Calculated properties

HSE gives tantalum replacing thorium in Rb2Li2ThO4 in C2/m (25% Ta) a highest spin moment of any atom of 0.293 μ_B. HSE predicts that chromium replacing titanium in ramsdellite titanium dioxide (1 in 8) has a calculated widest DOS gap near the Fermi level EF of 2.600 eV, a calculated E_LUMO − E_HOMO of 2.600 eV, a total magnetic moment per cell of 2 μ_B and a highest spin moment of any atom of 1.774 μ_B. In the lab, undoped TiO2 (phase not stated) shows a band gap of 3.22 eV. MACE-MPA-0 (machine-learned potential) predicts that the (10-10) surface of K2Mg2Si2O7 in P-31m (4.4 Å film) has a surface energy σ of 0.76 J/m^2. PET-MAD-S 1.6 (machine-learned potential) gives Na2Li2Ta3NbTe8 in Cm a shear modulus (VRH average) of 32.11 GPa, an aggregate Young's modulus Y (VRH) of 79.37 GPa, a maximum zone-centre vibrational frequency of the computational cell of 258.1 cm-1, a ΔH_mix relative to NaLiNb2Te4 (P-3m1) and NaLiTa2Te4 (P-3m1) of 0.799 meV/atom, a Poisson's ratio (Hill) of 0.236 and a polycrystalline P-wave velocity of 3.546 km s⁻¹. mBEEF gives a neutral selenium-on-sulfur antisite (next to 2 Cd and 2 Mg) in MgCdSSe in Cm (36-atom cell) a calculated widest DOS gap near the Fermi level EF of 2.471 eV and a calculated E_LUMO − E_HOMO of 2.471 eV. vdW-DF3-opt2 predicts that a neutral missing calcium atom (site 1 of 2) in Ca3Pt4Ga4 in I-42m (33-atom cell) has a mean density of states in a window of roughly ±0.4 eV centred on EF of 0.399 states/eV per atom. GGA-PBEsol gives Nb4RhPt3 in P4/mmm an incompressibility of 253 GPa. MVS gives Sr2ScBiO6 in R-3 a calculated energy band gap of 3.21 eV. GGA-PBEsol predicts that the neutral molybdenum self-interstitial in Fr2MoOCl5 in I4mm (36-atom cell, from the pure elements) has a defect formation enthalpy ΔHf of 3.23 eV. r²SCAN predicts that Rb2LiAlH6 in Fm-3m has a cell volume per atom of 13.1 Å³/atom. DFT-LDA gives V substituting for Mo (site 2 of 2) in TiMo2S6 in Cm (1 in 6) (remark: doubtful: it includes the strain energy of another functional's geometry) a ΔE_sub of 0.05 eV. GGA-PBEsol predicts that ZnSiO3 (zinc metasilicate) in R3m has an incompressibility of 206 GPa. Experiment gives ZnSiO3 (ilmenite) a bulk modulus of 216 GPa (K' assumed 4, static compression XRD).